Simulation summary

1. PbTi/HfO₂ interface: r2SCAN with HSE06 band edges (remark: a learned potential made the glass; doubtful) p-type Schottky barrier 4.13 eV
2. amorphous Si0.9Ca0.1O1.9 on GaN: r2SCAN with hybrid band edges (remark: a learned potential made the glass) valence band discontinuity ΔE_v (positive if higher in GaN) 2.20 eV
3. Pt₃Tc/SiO₂ interface: r2SCAN with HSE06 band edges (remark: a learned potential made the glass; doubtful) p-type Schottky barrier 4.31 eV
4. Ta₃Co/SiO₂ interface: r2SCAN with HSE06 band edges (remark: a learned potential made the glass; doubtful) p-type Schottky barrier 5.33 eV